According to r2SCAN, VZnCd2Pb3 (C2/m) (remark: not the ground state) has a DOS near EF (about ±0.2 eV) of 0.605 states/eV per atom, a spin polarisation of the electronic states near the Fermi level of 24.26 % and a largest single-site spin moment (m_max) of 2.885 μB.
According to rev-vdW-DF2, SrAg2Te2 (P-3m1) has a ΔHf of -0.73 eV/atom.
According to WC, NiAgGa4 (P4/mmm) has a calculated energy gap of 0.00 eV.
According to TPSS, perovskite KNiF3 (Pm-3m) (+0.75% biaxial strain in the (001) plane) has a largest single-site spin moment (m_max) of 1.611 μB. As measured, unstrained KNiF3 (perovskite, Pm-3m) has an ordered moment of 2.2 μB (for Ni).